Simulation summary

r²SCAN gives CsCu2BiCl6 (cesium copper bismuth chloride) in R-3 an atomic volume of 33.3 Å³ per atom.